Formula, Symmetry, System, Functional, Result
MgZnF4, Cmmm, -0.75% biaxial strain in the (001) plane, LDA, longest distance from Mg to its first shell of neighbours 1.976 Å
Al1 As3 Ga1 In1, "Cm, monoclinic", "uniaxially strained by +1% along [001], zero transverse strain", SevenNet-l3i5 (machine-learned potential), "energy relative to the unstrained cell 0.656 meV/atom; uniaxial stress, positive in tension 0.821 GPa"
Cl5 K1 Sn2, "I4/mcm, tetragonal", -, PBE, lattice constant a 8.111 Å; lattice constant c 14.43 Å; density 3.176 g/cm³; mean distance to the nearest neighbour 2.765 Å; shortest distance from K to its first shell of neighbours 3.467 Å; longest distance from K to its first shell of neighbours 3.606 Å
Al1 In1 N2, "P3m1, trigonal", -, PBEsol, volume 13 Å³/atom